r2SCAN+rVV10 run on Li₃La₂Bi₃ intermetallic (R-3m) finished: theoretical density = 7.05 g/cm3, ΔE vs. competing phases = -1 meV per atom, atomisation energy per atom = 3.61 eV atom⁻¹, D(EF) = 0.00 per eV per atom
DFT (r2SCAN) run on barium manganese cadmium arsenide (Ba₂Mn₃CdAs₄) (C222) finished: theoretical density = 5.81 g/cm3, ΔE vs. competing phases = 40 meV per atom, atomisation energy per atom = 3.54 eV atom⁻¹
DFT (r2SCAN) run on LaAu intermetallic (Pnma) finished: theoretical density = 10.10 g/cm3, ΔE vs. competing phases = -73 meV per atom, atomisation energy per atom = 4.57 eV atom⁻¹, D(EF) = 0.72 per eV per atom
DFT (r2SCAN) run on GdNiAs (P63/mmc) finished: theoretical density = 8.67 g/cm3, ΔE vs. competing phases = 27 meV per atom, atomisation energy per atom = 4.99 eV atom⁻¹, D(EF) = 0.35 per eV per atom
DFT (PBE) run on tantalum tungsten silicide (Ta₃W₂Si₃) (P6₃/mcm) finished: theoretical density = 13.32 g/cm3, ΔE vs. competing phases = 60 meV per atom, atomisation energy per atom = 7.24 eV atom⁻¹, D(EF) = 0.67 per eV per atom
DFT (r2SCAN) run on Hg₂SbTe (C2/m) finished: theoretical density = 7.41 g/cm3, ΔE vs. competing phases = 51 meV per atom, atomisation energy per atom = 1.48 eV atom⁻¹, D(EF) = 0.041 per eV per atom
DFT (r2SCAN) run on SbSeI (antimony selenoiodide) (F-43m) finished: theoretical density = 4.89 g/cm3, ΔE vs. competing phases = 20 meV per atom, atomisation energy per atom = 2.45 eV atom⁻¹; vs expt.: SbSeI (Pnma): density 5.88 g/cm³ (298 K, X-ray)
DFT (r2SCAN) run on defect chalcopyrite mercury indium selenide finished: theoretical density = 6.02 g/cm3, ΔE vs. competing phases = -28 meV per atom, atomisation energy per atom = 2.79 eV atom⁻¹; vs expt.: density 6.3 g/cm³ (defect chalcopyrite)
r2SCAN+rVV10 run on Rb₂La(N₃)Te₂ (P-3m1) finished: theoretical density = 3.91 g/cm3, atomisation energy per atom = 4.12 eV atom⁻¹
r2SCAN+rVV10 run on ordered LiI₀.₅Cl₀.₅ (P-4m2) finished: theoretical density = 2.87 g/cm3, ΔE vs. competing phases = 39 meV per atom, atomisation energy per atom = 3.21 eV atom⁻¹
r2SCAN+rVV10 run on Li2Tl2HfSe4 (P42/nnm) finished: theoretical density = 6.25 g/cm3, ΔE vs. competing phases = 115 meV per atom, atomisation energy per atom = 3.88 eV atom⁻¹
r2SCAN+rVV10 run on GdCu2I5 (I4/m) finished: theoretical density = 5.64 g/cm3, ΔE vs. competing phases = 63 meV per atom, atomisation energy per atom = 3.30 eV atom⁻¹
DFT (PBE) run on VCoSi (Pnma) finished: theoretical density = 6.34 g/cm3, ΔE vs. competing phases = -90 meV per atom, atomisation energy per atom = 5.59 eV atom⁻¹, D(EF) = 0.37 per eV per atom
DFT (r2SCAN) run on Ge4P3H7 (R3) finished: theoretical density = 2.44 g/cm3, atomisation energy per atom = 2.95 eV atom⁻¹
r2SCAN+rVV10 run on thallium copper manganese telluride (TlCuMn₂Te₃) (Cmme) finished: theoretical density = 6.58 g/cm3, ΔE vs. competing phases = 67 meV per atom, atomisation energy per atom = 3.33 eV atom⁻¹
vdW-DF3-opt2 run on TaOCl₂ (tantalum oxide dichloride) (C2/m) finished: theoretical density = 5.59 g/cm3, ΔE vs. competing phases = -9 meV per atom
r2SCAN+rVV10 run on CuAuIn2Te4 (P-421m) finished: theoretical density = 6.66 g/cm3, atomisation energy per atom = 3.20 eV atom⁻¹
DFT (PBE) run on cesium sodium selenide (Cs₂NaSe₂) (I4/mmm) finished: theoretical density = 3.83 g/cm3, ΔE vs. competing phases = 42 meV per atom, atomisation energy per atom = 2.57 eV atom⁻¹
DFT (r2SCAN) run on copper rhodium selenide (CuRhSe₄) (P2₁/c) finished: theoretical density = 7.09 g/cm3, ΔE vs. competing phases = 0 meV per atom, atomisation energy per atom = 3.58 eV atom⁻¹, D(EF) = 0.31 per eV per atom
r2SCAN+U run on VOClF (Cc) finished: theoretical density = 3.29 g/cm3, ΔE vs. competing phases = 116 meV per atom
r2SCAN+U+rVV10 run on titanium molybdenum bromide (TiMoBr₆) (P4₂/m) finished: theoretical density = 4.24 g/cm3
DFT (PBE) run on rhenium phosphide (Re₃P) (I-42m) finished: theoretical density = 17.28 g/cm3, ΔE vs. competing phases = 180 meV per atom, atomisation energy per atom = 6.80 eV atom⁻¹, D(EF) = 0.79 per eV per atom
DFT (r2SCAN) run on Cs2BiTaO6 (Fm-3m) finished: theoretical density = 8.40 g/cm3, ΔE vs. competing phases = 192 meV per atom, atomisation energy per atom = 4.72 eV atom⁻¹
DFT (r2SCAN) run on Ba₅Pt₅Ga intermetallic (Amm2) finished: theoretical density = 9.01 g/cm3, atomisation energy per atom = 4.59 eV atom⁻¹, D(EF) = 0.44 per eV per atom
r2SCAN+rVV10 run on cesium manganese copper arsenide (CsMn₂CuAs₂) (P4/nmm) finished: theoretical density = 5.73 g/cm3, ΔE vs. competing phases = 83 meV per atom, atomisation energy per atom = 3.42 eV atom⁻¹
DFT (r2SCAN) run on yttrium iron carbide (YFeC) (P4₂/mmc) finished: theoretical density = 5.44 g/cm3, ΔE vs. competing phases = 25 meV per atom, atomisation energy per atom = 5.75 eV atom⁻¹, D(EF) = 0.42 per eV per atom
DFT (r2SCAN) run on Li2Ba2Ir2O9 (C2) finished: theoretical density = 7.05 g/cm3, ΔE vs. competing phases = 85 meV per atom, atomisation energy per atom = 4.84 eV atom⁻¹
r2SCAN+rVV10 run on Na₄(O₂)(OH)₂ (I4/mmm) finished: theoretical density = 2.20 g/cm3, ΔE vs. competing phases = 82 meV per atom, atomisation energy per atom = 3.35 eV atom⁻¹
DFT (r2SCAN) run on strontium ytterbium gallium hydride (SrYbGa₄H₄) (P-3m1) finished: theoretical density = 6.18 g/cm3, ΔE vs. competing phases = 13 meV per atom, atomisation energy per atom = 2.93 eV atom⁻¹, D(EF) = 0.09 per eV per atom
DFT (r2SCAN) run on Ca5Rh6Ge6 (Im-3m) finished: theoretical density = 6.42 g/cm3, atomisation energy per atom = 4.64 eV atom⁻¹, D(EF) = 0.69 per eV per atom
DFT (r2SCAN) run on rubidium palladium vanadium bromide (Rb₂PdVBr₆) (P4/mmm) finished: theoretical density = 4.58 g/cm3, ΔE vs. competing phases = 84 meV per atom, atomisation energy per atom = 3.11 eV atom⁻¹, D(EF) = 0.31 per eV per atom
r2SCAN+U run on MnBr2 (R3m) finished: theoretical density = 4.19 g/cm3, ΔE vs. competing phases = 69 meV per atom; vs expt.: MnBr2 (P-3m1): density 4.38 g/cm³ (given as specific gravity)